Computed values

Crystal, Space group, Theory, Enthalpy of formation [eV per atom]
F4 Rb1 Ti1, No. 127, r2SCAN+U, -3.53